We ran PBE on Ni8Ga [I4/mmm] and found that its B0 is 192 GPa. We ran r2SCAN on PbZr5Te3Se [P3m1] and found that its B0 is 100 GPa. We ran r2SCAN on EuPtSi [Pnma] and found that its B0 is 106 GPa. We ran r2SCAN on Ti2Bi [I4/mmm] (ISPIN = 1) and found that its B0 is 86 GPa. When ZrTiAs [I4/mmm] is calculated with r2SCAN, the B0 is 145 GPa. When KAuS2 [Pbam] (ISPIN = 1) is calculated with r2SCAN, the B0 is 26 GPa. We ran r2SCAN+rVV10 on BaGdAuSe3 [Cmcm] and found that its B0 is 53 GPa. When Ba2ReO3N [Immm] is calculated with r2SCAN, the B0 is 140 GPa. We ran r2SCAN on ScMn3B2 [P6/mmm] and found that its B0 is 153 GPa. When Zr2Ag [I4/mmm] is calculated with r2SCAN, the B0 is 108 GPa. When Th2Sb [I4/mmm] is calculated with r2SCAN, the B0 is 83 GPa. We ran PBE on Re2O5 [C2/c] and found that its B0 is 166 GPa.